Computed values

Q: What does HSE06 on r²SCAN geometries give for a Ga atom (bonded to 4 O; 2.33 Å from the defect) at interstitial H (charge +1; as a hydroxyl; nearest metals Ga at 2.3 Å, Ga at 2.5 Å, Ga at 2.6 Å, Ga at 3.0 Å and Ga at 3.2 Å) in amorphous InGaO_x (In/Ga = 1/5) (remark: such values missed their lab check; a learned potential made the glass)?
A: The ⁷¹Ga quadrupolar coupling constant C_Q is -16.8 MHz.

Q: What does r²SCAN+rVV10 give for rock salt Zn0.67Mg0.33O with La on 8.33% of the cation sites and compensating vacancies on 4.17% of the cation sites (stress-free, one quasi-random Zn26Mg16La4O48 cell)?
A: The volume per cation site is 20.50 Å3.